Calculated properties

When one impact of a neutral 35 eV Ar atom on rearranged form of bare β-Si3N4(0001) (incident along the normal, aimed at a point 0.1 Å from the middle of the widest gap between the top atoms, on a line that passes 0.24 Å from N 1.7 Å below the top and 1.54 Å from Si 1.9 Å below the top, slab at 0 K) is calculated with r2SCAN molecular dynamics (remark: not checked against measurements; one trajectory, not a mean), the residual broken-bond count in the slab is 0.00.
When one impact of a neutral 25 eV Ar atom on α-cristobalite SiO<sub>2</sub>(101) with 4.9 × 10¹⁴ F atoms/cm² (normal incidence at 0 K, aimed 0.1 Å off the highest Si, the path missing an F 1.3 Å above the top by 0.72 Å and an Si 0.1 Å below the top by 0.10 Å) is calculated with r2SCAN molecular dynamics (remark: not checked against measurements; one trajectory, not a mean), the count of broken slab bonds among the remaining atoms after relaxation is 1 and the newly formed bond count in the slab among the atoms that remain, after relaxation is 2.
When one impact of a neutral 15 eV Ar atom on half-monolayer O on Mo(110), (2×1) structure with O in threefold-coordinated hollow sites (along the surface normal, aimed 0.1 Å off the outermost atom (O), line of flight 0.10 Å from O located 1.1 Å above the top and 1.65 Å from Mo at the top, substrate at 0 K) is calculated with r2SCAN molecular dynamics (remark: not checked against measurements; one trajectory, not a mean), the residual broken-bond count in the slab is 0.00.